First-principles data

Ca2Pt2Cd [Immm] was studied in r2SCAN, where its mean absorption cross section per unit volume of a small sphere in water at wavelengths from 700 to 1350 nm equals 10.0 μm² per μm³ and its mean absorption cross section per unit volume of a small sphere in water at wavelengths from 400 to 700 nm equals 20.8 μm² per μm³.